Calculated properties

We ran ωB97X-D3(BJ) on the gas-phase conversion of Zr(OH)2F2 to Zr(OH)3F via protonolysis by H2O with release of HF and found that its interatomic distance R(Zr-O) of the newly created bond in the first product is 1.92 Å, its Zr–O Mayer bond order in the first product (new bond) is 0.91, its partial atomic charge (Hirshfeld) on Zr in product 1 is 0.92 e, its H-F distance (new bond, second product) is 0.93 Å and its Mayer bond order (MBO) of the newly formed H–F bond in the second product is 0.97.
We ran rev-vdW-DF2 on the reaction CH2CCH* → CH2CC* + H* on Al/Cu-terminated θ-CuAl2(101) (remark: not checked against measurements) and found that its Δ_rE for separately adsorbed species is 0.45 eV.
When the Sn–Ge complex (Sn(Si)–Ge(Si)) in quartz (silicon(IV) oxide) (#154) (charge -1, spin 1/2, about C1 symmetry, nucleus: Si with 4 O at 1.58 to 1.63 Å, 3.34 Å from the atom with the most spin) is calculated with r2SCAN on HSE06 geometries (remark: a lower, rearranged state exists; the isotropic part lacks core polarization), the ²⁹Si isotropic hyperfine coupling constant is -13.6 MHz and the axial spin-dipolar term b of the ²⁹Si A-tensor (A∥ = a_iso + 2b) is -0.76 MHz.
When the aqueous reaction in which a water molecule cleaves the B-O bond of B(OH)2-OSi(OH)3 (model cluster for borosilicate glass) (+2 explicit H2O, pure H2O, associative) is calculated with ωB97M-V/SMD//B3LYP-D4 (remark: this method missed its lab check), the activation free energy at 25 °C (largest rise from the reactants or any earlier minimum) is 72.2 kJ mol⁻¹ and the log10(k_Eyring/s⁻¹) per bond at 25 °C in pure water is 0.1.
We ran RPBE//r2SCAN+rVV10 on the reaction C2H4(g) → C2H4* (addition to dangling bonds; one C atom bonds to each site) at two top atoms that face each other across a trough (bare Ge and bare Ge) on otherwise H-covered Ge(110) (1.36 nm² cell) (remark: r2SCAN+rVV10 missed its lab check on barriers) and found that its activation barrier from the adsorbed state is 0.06 eV, its energy of the transition state above the separated reactants is 0.12 eV, its ΔE‡_rev is 1.47 eV and its max(E_j − E_i) over all states i and later states j of the reaction path is 0.12 eV.
We ran r²SCAN on an extra Co atom in amorphous MgSiO3 (charge +3, mean over cells' lowest sites) (remark: a learned potential made the glass) and found that its Bader charge of Co is 1.69 e and its total spin magnetic moment is 4 Bohr magnetons.
When polar o-HfO2 co-doped on the cation sublattice with Si (3.12%) and Ce (3.12%) (zero pressure, one Hf30SiCeO64 SQS) is calculated with r²SCAN, the direction-averaged clamped-strain static permittivity is 23.6, the ε_11^S (static, a = long axis) is 20.2, the static relative permittivity ε_r along the b axis at constant strain is 26.6 and the static relative permittivity ε_r along the polar c-axis at constant strain is 24.2.
When the reaction O-H* + SiH3(NiPr2) → O-SiH3* + HNiPr2 (first ligand exchange) on Si(111), with one OH on each top Si atom (1.15 nm² supercell) is calculated with transition-state theory on HSE06-D3(BJ)//r2SCAN+rVV10 (remark: r2SCAN+rVV10 missed its lab check on barriers), the base-10 log of the elementary-step rate constant, in s⁻¹, from the adsorbed initial state at 100 °C is 6.1, the base-10 log of the elementary-step rate constant, in s⁻¹, from the adsorbed initial state at 200 °C is 7.3, the base-10 log of the elementary-step rate constant, in s⁻¹, from the adsorbed initial state at 300 °C is 8.1 and the base-10 log of the elementary-step rate constant, in s⁻¹, from the adsorbed initial state at 400 °C is 8.7.
When a Pd-for-Hf substitution (Pd(Hf)) in ordered Hf0.5Zr0.5O2 (#65) is calculated with r2SCAN with HSE06 band edges (remark: less sure for a partly filled d or f shell; a charge may not be stable; the host's gap may be too narrow), the acceptor ionization energy (0/-1) is 2.37 eV, the (0/-1) CTL below the CBM is 2.93 eV, the (-1/-2) CTL above the VBM is 2.57 eV and the (-1/-2) CTL below the CBM is 2.73 eV.
We ran r2SCAN on HSE06 geometries on Tc on Ge's site in rutile GeO2 (P42/mnm) (charge +2, spin 1/2, about D2h symmetry, nucleus: Tc with 6 O at 1.88 Å, part of the defect and with the most spin) (remark: not checked against measurements; the sign means little, as η is near 1) and found that its quadrupole coupling constant C_Q of ⁹⁹Tc is -34.2 MHz.
When the reaction Hf-O + H2O → Hf-OH + H-O of one molecule with one Hf-O bond in glassy La2Hf2O7 (at one 2.27 Å bond picked as typical, with the attacked Hf bonded to 6 O, and the leaving O to 2 Hf and 2 La at angles of 90°, 97° and 171° to the bond, before the molecule comes) is calculated with r2SCAN+rVV10 (remark: a learned potential made the glass), the net charge on the attacked Hf by Bader partitioning is 2.55 e and the net Bader charge on the departing O is -1.36 e.
When the etch step (*NH)(*O)SiF2 + HF(g) + HF(g) → (*NH)SiF3 + *OH + HF(g) (HF breaking the Si-O back bond, with a second HF as the proton's relay; once the site has reacted with 1 HF) on a-Si2N2O slab carrying 1.7 NH2, 3.4 OH and 3.4 NH per nm² of surface (Si centre, initial d(Si–F) = 1.58, 1.60 Å, d(Si–O) = 1.62 Å, d(Si–N) = 1.68 Å, breaking the bond initially 1.62 Å long, 1.18 nm² cell) is calculated with HSE06-D3(BJ)//r2SCAN+rVV10 (remark: not checked against measurements; a better way to the gas may need less; its edge-sharing tetrahedra may be unusually reactive; one patch of a glass that a learned potential made; one site of one small amorphous model; the surface is metastable, as it has a lower form), the desorption energy E_des of the volatile product is 0.62 eV.
We ran RPBE//rev-vdW-DF2 on the reaction SiH3N(CH3)2* → SiH2N(CH3)2* + H* on Ru/Si-terminated CsCl-type RuSi(110) precovered with 12.3 F per nm² (0.97 nm² cell) (remark: the layer has a lower arrangement that the search missed; the surface itself rearranges; counts from the reactant's rearranged layer; may include a further rebuilding of the surface) and found that its transition-state energy relative to that on the clean surface, both referenced to the gas phase is 1.16 eV.
We ran binary-encounter-Bethe (BEB) theory on G0W0 levels//ωB97X-D3(BJ) on gaseous AsI (name: arsenic monoiodide) (remark: not checked against measurements) and found that its electron kinetic energy at the ionisation cross-section peak (E_peak) is 51 eV.
We ran r2SCAN on HSE06 geometries on Si on Al's site next to interstitial N in wurtzite AlN (P63mc) (charge +1, spin 1/2, about Cs symmetry, nucleus: N with 1 N at 1.35 Å, 1 Si at 1.70 Å and 3 Al at 2.17 to 2.24 Å, part of the defect and with the most spin) and found that its ¹⁴N nuclear quadrupole coupling constant is -4.44 MHz and its spin density integrated over the atom's Voronoi cell is 0.475 electrons.
We ran HSE06 on r2SCAN geometries on heavily sulfur-doped BAs (F-43m, 2.3×10²¹ dopant atoms/cm³ on 6.25% of the arsenic sites) (neutral dopants on a regular lattice, r2SCAN cell of the dopant-free crystal, SOC off) (remark: this method missed its lab check) and found that its calculated doping-induced change in the separation of the host-like conduction and valence band edges is -0.028 eV.